1. gaseous WF5(NEt2)⁻, doublet, anion of: (diethylamido)pentafluorotungsten: ωB97X-D3(BJ) Hirshfeld partial charge on tungsten 0.67 e, lowest net atomic charge on F from Hirshfeld population analysis -0.34 e, most positive Hirshfeld charge on a single F atom -0.26 e, Hirshfeld fragment charge q(NEt2) -0.26 e, spin population (Hirshfeld) of the tungsten atom 0.79, minimum Hirshfeld spin population on any F atom 0.03
2. H$_2$/β-Si$_3$N$_4$(0001) with 6.0 OH and 6.0 NH per nm², intact molecule, surface coverage 0.67 nm^-2: ωB97M-V//r2SCAN+rVV10 (remark: not checked against measurements; the surface is metastable, as it has a lower form) binding energy to the surface (negative if bound) -0.08 eV